Within rSCAN, orthorhombic Ge3 O8 Zr1 (space group C222, orthorhombic) (same cell size and shape as ZrTi3O8) is found to have a calculated band gap of 2.33 eV.

Within PBE+U, tetragonal Gd2 P3 Pt7 Si1 (space group I-4m2, tetragonal) is found to have a largest single-site spin moment (m_max) of 6.890 μB.

monoclinic Hf1 N1 Ru1 (space group Pm, monoclinic) was studied in LDA (remark: doubtful: it includes the strain energy of another functional's geometry), where its enthalpy of formation equals -0.95 eV atom⁻¹.

Within PBEsol, tetragonal Ag1 Ti2 (space group I4/mmm, tetragonal) (4.5 GPa) is found to have a V/N of 16.0 A^3/atom.

Bi2Te3 (space group R-3m) (-2.25% biaxial strain in the (0001) plane) was studied in PBE+D3(BJ), where its lattice constant a equals 4.285 Å, its unit cell dimension c equals 30.89 Å, its density equals 8.120 g/cm^3, its average nearest-neighbor distance equals 3.084 Å, its distance from bismuth to the closest atom in its first coordination shell equals 3.050 Å and its maximum first-shell bond length around bismuth equals 3.221 Å. Experimentally, unstrained Bi2Te3 (R-3m) has a density of 7.8587 g/cm³ (293 K, maximum-melting composition, slightly Bi-rich). Experimentally, unstrained Bi2Te3 (trigonal, R-3m) has a = 4.38 Å.

Within r2SCAN, cubic Au2 Ca1 In1 (space group Fm-3m, cubic) is found to have a V/N of 21.3 A^3/atom.

In2AlGaSb3As (space group Amm2) was studied in LAK, where its V/N equals 32.0 A^3/atom.

trigonal Al1 B1 Sb2 (space group P3m1, trigonal) was studied in LDA (remark: without LO-TO splitting), where its ω_max(Γ) equals 555 cm-1.

Within r2SCAN, CaGe2 (space group P63mc) is found to have a polycrystalline shear modulus in the Voigt-Reuss-Hill approximation of 39.17 GPa, a Young's modulus (Voigt–Reuss–Hill average) of 95.23 GPa, a relative total energy (R-3m phase taken as zero) of 0.11 meV/atom, a Poisson's ratio (Voigt–Reuss–Hill average) of 0.216, a longitudinal sound speed in the polycrystalline material of 4.973 km/s and an aggregate shear-wave velocity VS of 2.994 km/s.

Hf4TiC2N3 (space group R3m) was studied in PBEsol (remark: without LO-TO splitting), where its ω_max(Γ) equals 680 cm-1.

bcc copper was studied in r2SCAN, where its average DOS within approximately ±0.2 eV of the Fermi level equals 0.279 states/eV per atom and its Fermi-surface average of vF equals 11.76 10⁵ m/s.

hexagonal tantalum mononitride (space group P6_3/mmc, hexagonal) (same cell size and shape as MoN) was studied in PBE, where its average DOS within approximately ±0.2 eV of the Fermi level equals 0.274 states/eV per atom and its Fermi-surface average of vF equals 4.841 10⁵ m/s.